According to DFT (r2SCAN), monoclinic Ba₁₁Mg₈Bi₁₄(100) surface (C2/m) has a specific surface energy of 0.38 J m-2.
At the r2SCAN+rVV10 level, tetragonal In₄PbBi₃(114) surface (I4/mcm) shows a specific surface energy of 0.49 J m-2.
At the r2SCAN+rVV10 level, orthorhombic Sc₂Si(103) surface (Pnma) shows a specific surface energy of 1.69 J m-2.
At the r2SCAN+rVV10 level, rhombohedral As₃Se₂(0001) surface (R-3m) shows a specific surface energy of 0.21 J m-2.
At the DFT (r2SCAN) level, tetragonal AgMg₂AlSe₄(102) surface (I-42m) shows a specific surface energy of 0.51 J m-2.
According to r2SCAN+rVV10, rhombohedral Ba₃In₄O₉(01-12) surface (R32) has a specific surface energy of 1.01 J m-2.
According to DFT (r2SCAN), monoclinic Cs₄RuO₅(100) surface (C2) has a specific surface energy of 0.28 J m-2.
According to DFT (r2SCAN), triclinic LiNb₂O₅(110) surface (P1) (remark: may be polar) has a specific surface energy of 0.92 J m-2.